First-principles data

crystal & symmetry & case & measured & method & remark & result \\
\hline
antiperovskite Gd$_{3}$AlC & - & -2.4% (001) biaxial strain & - & SevenNet-0 (machine-learned potential) & - & wavenumber of the lowest-lying optical phonon at the Brillouin zone centre (negative if imaginary) 49.25 cm-1 \\
ZnSi & P2$_{1}$/m & - & - & DFT (r2SCAN) & doubtful & average electron speed at the Fermi level 7.924 10⁵ m/s \\
Na2HgSiS2Se2 & Fmm2 & - & - & DFT (PBEsol) & without LO-TO splitting & highest phonon wavenumber at q = 0 (without LO–TO splitting) 489 cm-1 \\
TaNi$_{2}$ & P6/mmm & - & - & hybrid DFT (HSE06) & - & calculated band gap 0.00 eV \\
zirconium orthogermanate & Cmmm & - & ZrGeO4 (I41/a): bulk modulus = 238 GPa & MACE-MPA-0 (machine-learned potential) & - & B$_{0}$ 196 GPa \\
LaOBr & P4/nmm & at 0.5 GPa & - & hybrid DFT (HSE06) & without LO-TO splitting & highest phonon wavenumber at q = 0 (without LO–TO splitting) 468 cm-1 \\
YTlSe$_{3}$ & R3m & - & - & SCAN0 & - & calculated minimum vertical band gap 1.803 eV \\
rubidium dibromoiodate & P6$_{3}$/mmc & - & - & hybrid DFT (HSE06) & - & average volume per atom 55.7 Å³/atom \\
Lu$_{2}$SSe$_{2}$ & Immm & - & - & WC & - & calculated minimum vertical band gap 1.355 eV \\
MgCuIn & F-43m & - & - & DFT (PBEsol) & - & DOS within ~0.2 eV of E$_{F}$ 0.394 states/eV per atom; average electron speed at the Fermi level 10.80 10⁵ m/s; G$_{H}$ 26.58 GPa; E$_{VRH}$ 70.08 GPa; elastic constant C$_{11}$ 104.2 GPa; elastic constant C$_{12}$ 44.34 GPa \\
CuV$_{2}$O$_{4}$ & Fd$\bar{3}$m & - & - & DFT (PBEsol) & not the ground state & elastic constant C$_{44}$ 35.28 GPa; maximum atom-resolved spin moment 1.073 μ_B; Hill-averaged Poisson ratio 0.401; polycrystalline longitudinal sound velocity 6.342 km/s; shear sound speed (polycrystalline) 2.583 km/s; θ$_{D}$^el 403.8 K \\
Ni3Sn-type MoRh$_{3}$ & - & - & - & rSCAN & - & DOS within ~0.4 eV of E$_{F}$ 0.803 states/eV per atom \\